Crystal & System & Theory & Remark & Result \\
\hline
thermal ALD of MoSi2 on Si-terminated hexagonal MoSi2(10-11) from MoH2Cp2, then SiH2I2 & doses: 10 Pa for 2 s then 100 Pa for 10 s, with 5 s purges & a mean-field microkinetic model on rev-vdW-DF2 (worse than guessing on published processes) & this model missed its lab check; growth from the precursor alone may be false; the model has no sink for the precursor's carbon, so any that stays limits growth; some by-products' volatility is assumed; saturation is unsure, as dense layers rebuild the surface; no growth of MoSi2, with solid C favoured; that may be false, as this functional puts deposition too far uphill & net growth per cycle (GPC) of Mo at 200 °C 0.00 atoms/nm²; net growth per cycle (GPC) of Si at 200 °C 0.00 atoms/nm²; net growth per cycle (GPC) of Mo at 300 °C 0.00 atoms/nm²; net growth per cycle (GPC) of Si at 300 °C 0.00 atoms/nm²; net growth per cycle (GPC) of Mo at 400 °C 0.00 atoms/nm²; net growth per cycle (GPC) of Si at 400 °C 0.00 atoms/nm² \\
MoI4/Si3H8 thermal ALD of Mo5Si3 (MoI4 dosed first) on Si-terminated Mo5Si3(110) & doses: 10 Pa for 2 s then 100 Pa for 10 s, with 5 s purges & a mean-field microkinetic model on rev-vdW-DF2 (worse than guessing on published processes) & this model missed its lab check; growth from the precursor alone may be false; some by-products' volatility is assumed; by-products leave only because the model's crowding weakens their binding; unlimited, CVD-like growth from an endless supply of gas, off the film's composition; the outcome rests on a by-product's vapour pressure, which is very unsure & net growth per cycle (GPC) of Mo at 400 °C 0.25 atoms/nm²; net growth per cycle (GPC) of Si at 400 °C 0.51 atoms/nm² \\
Mo growth on the Mo(110) surface by thermal ALD with Mo(η6-toluene)2/H2O cycles & doses: 10 Pa for 2 s then 100 Pa for 10 s, with 5 s purges & a mean-field microkinetic model on rev-vdW-DF2 (worse than guessing on published processes) & this model missed its lab check; the model has no sink for the precursor's carbon, so any that stays limits growth; saturation is unsure, as dense layers rebuild the surface; self-limited growth, with solid Mo2C favoured & net growth per cycle (GPC) of Mo at 400 °C 0.51 atoms/nm² \\
thermal ALD of Mo2N on Mo/N-terminated β-Mo2N(001) from MoH2Cp2, then NH3, then H2 & doses: 10 Pa for 2 s then 100 Pa for 10 s then 100 Pa for 10 s, with 5 s purges & a mean-field microkinetic model on RPBE//rev-vdW-DF2 (worse than guessing on published processes) & this model missed its lab check; the model lacks some of a nitride's states, so a lack of growth may be false; the precursor already loosens a ligand as it lands; the model has no sink for the precursor's carbon, so any that stays limits growth; saturation is unsure, as dense layers rebuild the surface; no growth of Mo2N, with solid C favoured; that may be false, as this functional puts deposition too far uphill & net growth per cycle (GPC) of Mo at 200 °C 0.00 atoms/nm²; net growth per cycle (GPC) of N at 200 °C 0.00 atoms/nm²; net growth per cycle (GPC) of Mo at 300 °C 0.00 atoms/nm²; net growth per cycle (GPC) of N at 300 °C 0.017 atoms/nm²; net growth per cycle (GPC) of Mo at 400 °C 0.0097 atoms/nm²; net growth per cycle (GPC) of N at 400 °C 0.0052 atoms/nm² \\